Computed values

compound & space group & theory & strongest infrared line [cm-1] & strongest infrared line's intensity [km/mol] & total infrared intensity [km/mol] & highest polar longitudinal frequency [cm-1] \\
\hline
monoclinic FePO$_{4}$·2H$_{2}$O & - & r²SCAN+U and HSE06 & 3144 & 2107 & 14467 & 3547 \\
monoclinic BaO$_{6}$ & C2/c, #15 & GGA-PBEsol & 1210 & 1650 & 3227 & 1253 \\
orthorhombic ZrCa$_{2}$S$_{4}$ & Pbam, #55 & r²SCAN & 243 & 1067 & 4487 & 368 \\
orthorhombic strontium selenogallate & Cccm, #66 & r²SCAN+rVV10 and r²SCAN & 213 & 490 & 1405 & 282 \\
monoclinic SnCoBi$_{2}$O$_{6}$ & P2$_{1}$/c, #14 & r²SCAN+U and PBEsol+U & 362 & 1350 & 9852 & 592 \\
tetragonal GaIr$_{2}$Ta$_{2}$Sb & I-42d, #122 & r²SCAN & 195 & 693 & 1905 & 236 \\
monoclinic VLaOS$_{2}$ & C2/m, #12 & r²SCAN+U and PBEsol+U & 470 & 769 & 3864 & 537 \\
SrLaSbTe & R3m & r²SCAN+rVV10 and r²SCAN & 124 & 659 & 1029 & 169 \\
CaAg2V4O12 & P4/nbm & r²SCAN & 763 & 9183 & 16572 & 963 \\
trigonal CrCoCuF$_{6}$ & P-31c, #163 & r²SCAN+U and HSE06 & 493 & 775 & 2234 & 584 \\
orthorhombic PdCuO$_{2}$ & Pmna, #53 & r²SCAN and HSE06 & 599 & 477 & 1435 & 659 \\
LaSbS3 & P21/c & r²SCAN+rVV10 and r²SCAN & 293 & 345 & 2189 & 369 \\
BaBiVO5 & P-1 & r²SCAN & 724 & 1953 & 7123 & 912 \\
monoclinic Y$_{3}$LaO$_{6}$ & C2, #5 & r²SCAN & 339 & 1051 & 8635 & 603 \\
triclinic C$_{8}$H$_{10}$MnN$_{12}$ & P-1, #2 & r²SCAN+rVV10 and HSE06 & 2165 & 4048 & 14322 & 3536 \\
orthorhombic BaB$_{2}$Se$_{6}$ & Cmce, #64 & r²SCAN & 554 & 667 & 1631 & 648 \\
SrInF5 & C2/c & r²SCAN & 521 & 401 & 1537 & 599 \\
orthorhombic V$_{2}$SiO$_{4}$ & Pnma, #62 & r²SCAN+U and HSE06 & 954 & 801 & 3892 & 1042 \\
CaGeIrO6 & P-31c & r²SCAN and HSE06 & 507 & 3861 & 8150 & 722 \\
cubic NbTl$_{3}$S$_{4}$ & I-43m, #217 & r²SCAN+rVV10 and r²SCAN & 420 & 1345 & 2281 & 438 \\
orthorhombic HfY$_{2}$O$_{5}$ & Cmcm, #63 & r²SCAN & 406 & 2103 & 7379 & 771 \\
monoclinic Zr$_{2}$Lu$_{2}$O$_{7}$ & C2/m, #12 & r²SCAN & 504 & 2287 & 10979 & 936 \\
triclinic Cr$_{4}$OF$_{11}$ & P1, #1 & r²SCAN+U and HSE06 & 523 & 1654 & 7081 & 706 \\
rhombohedral NbBa$_{3}$NaO$_{6}$ & R-3c, #167 & r²SCAN & 316 & 2436 & 10519 & 611 \\